DFT results

| Formula | Space group | Case | Theory | Result |
|---|---|---|---|---|
| MnCo4Ga5 | P4/mmm, tetragonal | (110) facet, 7.9 Å thick | DFT-HSE06 | density of states within about 0.2 eV of the Fermi level 0.266 states/eV per atom; spin polarisation near the Fermi level 11.43 %; largest spin moment on one atom 4.045 μB |
| Ag2HgGeSTe3 | Cm | - | optB88-vdW | calculated gap between filled and empty levels 0.046 eV |